delafossite PtCoO2 / r2SCAN+rVV10 / near-Fermi-level density of states (DOS, window half-width ≈ 0.4 eV) 0.171 states/eV per atom